DFT results

At the DFT-r2SCAN level, rhombohedral La<sub>2</sub>SF<sub>4</sub> in R-3m shows a Fröhlich α (electrons) of 4.79, a polaron binding energy E<sub>pol</sub> (electron) of 233 meV, an electron polaron mass of 6.7 mₑ, a valence-band Fröhlich constant of 5.12, a binding energy of the hole polaron of 251 meV and an average LO phonon energy of 45 meV.
At the DFT-r2SCAN level, cubic Zn<sub>4</sub>B<sub>6</sub>O<sub>12</sub>Te in I-43m shows a Fröhlich α (electrons) of 1.51, a polaron binding energy E<sub>pol</sub> (electron) of 122 meV, an electron polaron mass of 0.58 mₑ and an average LO phonon energy of 79 meV.
At the r²SCAN+rVV10 and r²SCAN level, hexagonal BaZnOTe in P6<sub>3</sub>mc shows a Fröhlich α (electrons) of 0.962, a polaron binding energy E<sub>pol</sub> (electron) of 29 meV, an electron polaron mass of 0.23 mₑ, a valence-band Fröhlich constant of 1.58, a binding energy of the hole polaron of 48 meV and a hole-polaron mass m<sub>pol</sub> of 0.90 mₑ.
At the DFT-r2SCAN level, triclinic NaAlSi<sub>3</sub>O<sub>8</sub> in P-1 shows a Fröhlich α (electrons) of 2.77, a polaron binding energy E<sub>pol</sub> (electron) of 182 meV, an electron polaron mass of 0.87 mₑ, a valence-band Fröhlich constant of 10.0 and an average LO phonon energy of 63 meV.
At the r²SCAN+rVV10 and r²SCAN level, rhombohedral Bi<sub>2</sub>TeS<sub>2</sub> in R3m shows a Fröhlich α (electrons) of 0.612, a polaron binding energy E<sub>pol</sub> (electron) of 15 meV, an electron polaron mass of 0.29 mₑ and an average LO phonon energy of 24 meV.
At the DFT-r2SCAN level, orthorhombic Rb<sub>6</sub>Si<sub>10</sub>O<sub>23</sub> in Amm2 shows a Fröhlich α (electrons) of 3.81, a polaron binding energy E<sub>pol</sub> (electron) of 162 meV, an electron polaron mass of 1.1 mₑ, a valence-band Fröhlich constant of 19.2 and an average LO phonon energy of 40 meV.
According to DFT-r2SCAN, orthorhombic Ba(NO<sub>3</sub>)Cl in Pnma has a Fröhlich α (electrons) of 8.42, a valence-band Fröhlich constant of 9.58 and an average LO phonon energy of 28 meV.
According to r²SCAN+rVV10 and r²SCAN, Rb3BS3 in P21/c has a Fröhlich α (electrons) of 9.19, a valence-band Fröhlich constant of 8.91 and an average LO phonon energy of 23 meV.
According to DFT-r2SCAN, cubic RbCdF<sub>3</sub> has a Fröhlich α (electrons) of 5.12, a polaron binding energy E<sub>pol</sub> (electron) of 168 meV, an electron polaron mass of 1.9 mₑ, a valence-band Fröhlich constant of 9.90 and an average LO phonon energy of 30 meV.
According to DFT-r2SCAN, cubic Cd<sub>2</sub>Ta<sub>2</sub>O<sub>7</sub> in Fd-3m has a Fröhlich α (electrons) of 1.58, a polaron binding energy E<sub>pol</sub> (electron) of 112 meV, an electron polaron mass of 0.47 mₑ and an average LO phonon energy of 70 meV.
According to r²SCAN+rVV10 and r²SCAN, orthorhombic CsLuCdTe<sub>3</sub> in Cmcm has a Fröhlich α (electrons) of 1.71, a polaron binding energy E<sub>pol</sub> (electron) of 27 meV, an electron polaron mass of 0.63 mₑ, a valence-band Fröhlich constant of 1.66, a binding energy of the hole polaron of 26 meV and a hole-polaron mass m<sub>pol</sub> of 0.59 mₑ.
At the r²SCAN+rVV10 and r²SCAN level, trigonal MoSeS in P-3m1 shows a Fröhlich α (electrons) of 0.022, a polaron binding energy E<sub>pol</sub> (electron) of 0.77 meV, an electron polaron mass of 0.64 mₑ, a valence-band Fröhlich constant of 0.027, a binding energy of the hole polaron of 0.95 meV and a hole-polaron mass m<sub>pol</sub> of 0.92 mₑ.
According to DFT-r2SCAN, monoclinic BaCa(CO<sub>3</sub>)<sub>2</sub> in P2<sub>1</sub>/m has a Fröhlich α (electrons) of 6.03, a valence-band Fröhlich constant of 8.32 and an average LO phonon energy of 46 meV.
According to r²SCAN+rVV10 and r²SCAN, hexagonal La<sub>3</sub>MgAlSe<sub>7</sub> in P6<sub>3</sub> has a Fröhlich α (electrons) of 1.83, a polaron binding energy E<sub>pol</sub> (electron) of 47 meV, an electron polaron mass of 1.2 mₑ, a valence-band Fröhlich constant of 1.79, a binding energy of the hole polaron of 46 meV and a hole-polaron mass m<sub>pol</sub> of 1.4 mₑ.
At the DFT-r2SCAN level, monoclinic Na<sub>3</sub>In(PO<sub>4</sub>)<sub>2</sub> in C2/m shows a Fröhlich α (electrons) of 3.91, a polaron binding energy E<sub>pol</sub> (electron) of 183 meV, an electron polaron mass of 1.3 mₑ, a valence-band Fröhlich constant of 7.98 and an average LO phonon energy of 44 meV.
At the r²SCAN+rVV10 and r²SCAN level, tetragonal BaYSe<sub>2</sub>F in P4/mmm shows a Fröhlich α (electrons) of 2.60, a polaron binding energy E<sub>pol</sub> (electron) of 61 meV, an electron polaron mass of 0.64 mₑ, a valence-band Fröhlich constant of 3.00, a binding energy of the hole polaron of 71 meV and a hole-polaron mass m<sub>pol</sub> of 0.98 mₑ.